{"compound": "NaTaSe2", "space_group": "P63/mmc, #194", "system": "temperature: 300", "method": "Boltzmann equation in PET-MAD, on a structure that the potential relaxed and DFT didn't", "coherence (tunnelling) conductivity normalised to total κ_L at 300 K (BTE, MLIP force constants) [%]": 1.63, "τ_4ph⁻¹/τ_tot⁻¹ for heat-carrying phonons at T = 300 K (machine-learned potential, Boltzmann equation) [%]": 7.5, "mean free path above which phonons carry half of the heat at 300 K (Boltzmann transport, machine-learned potential) [nm]": 32.1, "aa component of the lattice thermal conductivity tensor at 300 K (phonon Boltzmann equation, ML interatomic potential) [W/(m·K)]": 10.80, "κ_lat along the b axis at 300 K from the phonon Boltzmann equation with a machine-learned potential [W/(m·K)]": 10.80, "c-axis lattice thermal conductivity at 300 K from the Boltzmann transport equation with a machine-learned potential [W/(m·K)]": 2.88}
{"compound": "CsBaSb", "space_group": "P-62m, #189", "method": "HSE06", "calculated bandgap energy [eV]": 0.99}
{"compound": "gallium(III) antimonide", "measured": "density 5.61 g/cm³ (cubic), cohesive energy 584 kJ/mol, or 3.03 eV per atom (zincblende, 298 K, atomization enthalpy from thermochemical data)", "method": "r²SCAN+rVV10", "ρ_calc [g/cm^3]": 5.59, "E_coh [eV atom⁻¹]": 3.12}
{"compound": "Mo4C15O3N4Cl8", "space_group": "Amm2, #38", "method": "r²SCAN+rVV10", "formation energy [eV atom⁻¹]": -0.55}